DFT results

compound & space group & case & method & remark & result & experiment \\
\hline
GaSc4N5 & Imm2, No. 44 & - & DFT (PBEsol) & doubtful & CBM effective mass 0.92 m_0 & - \\
KAlH2 & Cmcm, No. 63 & - & hybrid DFT (HSE06) & - & cell volume per atom 19.5 Å^3/atom & - \\
WRu2Ge & P4/mmm, No. 123 & - & hybrid DFT (HSE06) & - & cell volume per atom 13.9 Å^3/atom & - \\
ZrZnSn2 & P4/mmm, No. 123 & 1.5 GPa & LDA+SOC & - & near-Fermi-level density of states (DOS, window half-width ≈ 0.2 eV) 0.566 states/eV per atom; average band velocity magnitude at EF 6.365 10⁵ m/s & - \\
NbPt3 & Pm-3m, No. 221 & in the unit cell of NbCo3 & DFT (PBEsol) & - & wavenumber of the lowest-lying optical phonon at the Brillouin zone centre (negative if imaginary) 207.0 cm^-1 & - \\
TaPd & P4/nmm & +1.6% uniaxial strain along [100] & DFT (PBEsol) & - & wavenumber of the lowest-lying optical phonon at the Brillouin zone centre (negative if imaginary) 132.1 cm^-1 & - \\
3R-NbSe2 & - & - & LDA (VWN) & - & near-Fermi-level density of states (DOS, window half-width ≈ 0.2 eV) 0.940 states/eV per atom; average band velocity magnitude at EF 2.442 10⁵ m/s & - \\
LaEuPo2 & P4/mmm, No. 123 & [001]–[100] shear strain: +2.25% & DFT (r2SCAN) & - & wavenumber of the lowest-lying optical phonon at the Brillouin zone centre (negative if imaginary) 38.80 cm^-1 & - \\
MnFeAl & Fmm2 & - & DFT (PBEsol) & - & magnetic moment per atom 0.06 μ_B/atom & - \\
Cs4AuAgAs2 & C2/m & - & DFT (PBEsol) & - & hole conductivity effective mass (directional harmonic mean) 0.907 m_0; polycrystalline shear modulus in the Voigt-Reuss-Hill approximation 6.80 GPa; E_Hill 18.16 GPa; Poisson's ratio (Voigt–Reuss–Hill average) 0.335; vL (polycrystal) 2.161 km s⁻¹ & - \\
Hf3Si2 & P4/mbm, No. 127 & ε_biax = -3% in the (110) plane & DFT-LDA & - & near-Fermi-level density of states (DOS, window half-width ≈ 0.2 eV) 0.683 states/eV per atom & - \\
Zr3AgZn2 & P4/mmm, No. 123 & ε_biax = -1.6% in the (001) plane & DFT (r2SCAN) & - & a-axis lattice constant 3.232 Å; c 10.81 Å; ρ_calc 7.537 g/cm^3; average distance from each atom to its closest neighbor 2.883 Å; minimum first-shell coordination distance d_min of Ag 2.997 Å; longest center-to-vertex distance in the Ag coordination polyhedron 3.650 Å & - \\
bcc Ta & - & uniaxially strained by +2% along [001], zero transverse strain & hybrid DFT (HSE06) & - & calculated E_gap 0.00 eV & unstrained Ta (Im-3m): band gap 0 eV (a metal, no gap) \\
Y2Se3 & C2/m, No. 12 & - & hybrid DFT (HSE06) & - & calculated E_gap 2.06 eV & - \\
YTlTeS & C2/m, No. 12 & - & DFT-LDA & doubtful: it includes the strain energy of another functional's geometry & mixing enthalpy with respect to R-3m YTlTe2 and R-3m YTlS2 4.222 meV per atom & - \\
InGa3Sb3As & P3m1 & - & hybrid DFT (HSE06) & doubtful: it includes the strain energy of another functional's geometry & formation energy per atom -0.23 eV atom⁻¹ & - \\